Compound; Symmetry; Case; Theory; Median mean free path of heat-carrying phonons [nm]; Median speed of heat-carrying phonons [km s⁻¹]; Median phonon scattering time for heat-carrying modes [ps]
monoclinic Sr2ZnSbP; P21/m; calculated at 300 K; r2SCAN+rVV10; 19; 1.9; 9.7
monoclinic barium copper magnesium fluoride (BaCuMgF7); P21/c; calculated at 300 K; r2SCAN meta-GGA; 28; 2.6; 10
triclinic FeGeF6; P-1; calculated at 600 K; r2SCAN+U; 5.7; 2.7; 2.0
monoclinic lanthanum bismuth oxide (La3BiO3); C2/m; calculated at 300 K; r2SCAN meta-GGA; 28; 2.0; 13
MnInCr4S8; F-43m; at 600 K; r2SCAN meta-GGA; 60; 2.9; 16
trigonal SrAlGeH; P3m1; calculated at 300 K; r2SCAN meta-GGA; 40; 2.5; 15
orthorhombic Ba3NbP3O; Pnma; calculated at 600 K; r2SCAN+rVV10; 19; 2.0; 8.6
rhombohedral cesium indium chloride (Cs3In2Cl9); R-3c; calculated at 300 K; r2SCAN+rVV10; 11; 1.5; 6.4
tetragonal Sm2O2Te; I4/mmm; calculated at 600 K; r2SCAN meta-GGA; 3.6; 2.4; 2.0
cubic bismuth rhodium sulfide (BiRhS); P213; calculated at 600 K; r2SCAN meta-GGA; 170; 2.3; 66
orthorhombic CaAl2Se2S2; Cccm; calculated at 600 K; r2SCAN meta-GGA; 4.2; 2.5; 1.7
B1 NaF; -; calculated at 300 K; r2SCAN meta-GGA; 16; 3.2; 4.5
triclinic barium silver zinc fluoride (BaAg2ZnF8); P-1; calculated at 300 K; r2SCAN meta-GGA; 12; 1.9; 5.5
trigonal cobalt platinum iridium oxide (CoPtIrO6); P-31c; calculated at 600 K; r2SCAN+U; 14; 2.4; 5.3
tetragonal ZnRuSbO6; P42nm; calculated at 600 K; r2SCAN meta-GGA; 24; 3.5; 6.0
2H-SnS2; -; calculated at 300 K; r2SCAN+rVV10; 64; 3.1; 17
monoclinic silver chromium rhodium sulfide (Ag2Cr2RhS6); C2/m; calculated at 300 K; r2SCAN meta-GGA; 22; 2.6; 8.0
SrNi2TeO6; R3; at 300 K; r2SCAN+U; 47; 3.2; 12
monoclinic ZnFeSi2O6; C2/c; calculated at 300 K; r2SCAN+U; 29; 3.2; 8.1
orthorhombic ordered Sn0.5Ge0.5O2; Cmmm; calculated at 600 K; r2SCAN meta-GGA; 25; 4.2; 5.4
Er2Mn2O7 pyrochlore; -; calculated at 300 K; r2SCAN+U; 57; 3.6; 12
cubic ordered Mg0.75Cd0.25Te; P-43m; calculated at 300 K; r2SCAN+rVV10; 120; 1.8; 74
trigonal BaCa2MgSi2O8; P-3; calculated at 300 K; r2SCAN meta-GGA; 11; 2.8; 4.9
monoclinic Y2Te4O11; C2/c; calculated at 300 K; r2SCAN meta-GGA; 28; 2.5; 11